At the DD-PBE0 on HSE06 geometries level, Ca on Al's site next to Ga on Al's site in wurtzite AlN [P63mc] (charge +1, spin 1, about C1 symmetry, nucleus: Al with 4 N at 1.86 to 1.91 Å, 5.27 Å from the atom with the most spin) (remark: the isotropic part lacks core polarization) shows an a_iso(²⁷Al) of -12.6 MHz and a ²⁷Al anisotropic hyperfine constant b (A∥ = a + 2b) of 0.49 MHz.
According to optB88-vdW//rev-vdW-DF2, CH3CH2I* → CH2CH2I* + H* on Ru(0001) precovered with 9.8 CO/nm² (A = 1.02 nm²) (remark: the same calculation in rev-vdW-DF2 missed its lab check on clean surfaces' barriers; any barrier to entering the layer is left out; only an estimate, as no saddle converged; further bonds break past the saddle) has an energy of the activated complex relative to the reactant in the gas phase of -0.08 eV.
According to collision-limit rate theory on PBE0-D3(BJ)//ωB97X-D3(BJ), the bimolecular gas-phase exchange Hf(CH3)2F2 + Al(CH3)3 → Hf(CH3)3F + Al(CH3)2F (remark: not checked against measurements; no saddle was found, and the real rate may be far lower) has an upper bound on log10 k_HPL at 100 °C (k in cm³/molecule/s) of -13.5, an upper bound on log10 k_HPL at 200 °C (k in cm³/molecule/s) of -12.4, an upper bound on log10 k_HPL at 300 °C (k in cm³/molecule/s) of -11.7 and an upper bound on log10 k_HPL at 400 °C (k in cm³/molecule/s) of -11.2.
According to harmonic transition-state theory on rev-vdW-DF2, the reaction Rh(C2H4)(Cp)* → Rh(Cp)* + C2H4* on Rh(100) (remark: this method missed its lab check on barriers; the barrier may be far too high, as the path may not begin at the reactant's lowest pose) has a log10 of the backward rate constant in site⁻¹ s⁻¹ at 300 °C and unit coverages of 9.1.
According to RPBE//rev-vdW-DF2, the dissociation of adsorbed SiCl2 into adsorbed SiCl and Cl on Mo/Si-terminated tetragonal MoSi2(110) has an ETS − EIS, with the adsorbed reactant as initial state of 0.15 eV and an energy of the activated complex relative to the reactant in the gas phase of -1.60 eV.
According to r2SCAN on r2SCAN+rVV10 geometries, intact adsorbed SiI4 on surface-hydroxylated m-HfO2(-111) (2.3 OH_t and 2.3 OH_br per nm²) (θ = 0.76 nm⁻²) (remark: partly dissociated, with a bond stretched by over 18%; at best metastable, as a reacted form is lower) has an adsorbate-induced VL shift vs. the surface before adsorption of 0.44 eV.
At the r2SCAN + harmonic transition-state theory level, a Si dangling bond (O_3≡Si•) near the interface of nitrided SiO2 on Si-strained Si0.75Ge0.25(110) (6.1 Å into the amorphous SiO2 from interface 1, total charge +1, reaction: Si-H + H on an anion → bare Si + H2) (remark: one path at one site in one model; only H's modes are counted; no tunnelling; the same calculation in HSE06 missed its lab check) shows a factor by which the forward reaction is faster with hydrogen than with deuterium at 125 °C of 3.1, a factor by which the forward reaction is faster with hydrogen than with deuterium at 400 °C of 2.1, a hydrogen-to-deuterium isotope effect on the backward reaction rate at 125 °C of 1.6 and a hydrogen-to-deuterium isotope effect on the backward reaction rate at 400 °C of 1.7.
At the optB88-vdW//rev-vdW-DF2 level, hydrogen loss from adsorbed Si2H6 (Si2H6* → SiH3SiH2* + H*) on the Ni/Si-terminated NiSi(010) slab with bulk axes b < a < c (remark: the same calculation in rev-vdW-DF2 missed its lab check; further bonds break past the saddle) shows an energy of the activated complex relative to the reactant in the gas phase of -1.13 eV.
At the BEEF-vdW on rev-vdW-DF2 geometries level, an ordered monolayer of the amine C12H27N (R-NH2 → RNH2*, R = dodecyl) on unpassivated θ-TaN(0001), Ta-terminated (2-molecule cell, 3.84 molecules/nm²) (remark: not checked against measurements) shows a WF of the uncoated surface of 5.25 eV.
At the GGA-PBEsol level, the band of the rock of NH2 bonded to Si (2 modes per cell) at the reacting site after the step N-H* + Si(nPr)(OMe)3 → N-Si(nPr)(OMe)2* + MeOH on β-Si3N4(0001) (NH2: 6.0 nm⁻², NH: 6.0 nm⁻²) (simulation cell of 1.5 nm²) (remark: such values missed their lab check in r2SCAN+rVV10; the product may have lower forms) shows a mean harmonic wavenumber weighted by IR intensity of 894 cm^-1.
At the HSE06 ΔSCF on r2SCAN+rVV10 geometries level, a C atom (in C6H6N; bonded to H and 2 C; C-C 1.39 to 1.40 Å) of the adsorbed product of the step OH* + aniline → NHPh* + H2O on (111) facet of Y2O3 in the bixbyite structure, hydroxylated to 3.1 bridging OH per nm² (θ = 0.52 nm⁻²) (remark: not checked against measurements; the product may have lower forms) shows a core-level C 1s binding-energy shift (relative to C bonded to H and 2 C in gaseous aniline, C-C 1.39 to 1.40 Å) of -1.51 eV.
At the PBEsol on r2SCAN geometries level, Sn impurity in tetragonal iridium dioxide [P42/mnm] (rich limits from the elemental reference phases or the onset of spontaneous vacancy formation, neglecting secondary compound phases) (remark: not checked against measurements) shows an activation energy for interstitial diffusion at equilibrium under Ir-rich conditions, referenced to the most stable site of 7.38 eV and an activation energy for interstitial diffusion at equilibrium under O-rich conditions, referenced to the most stable site of 10.03 eV.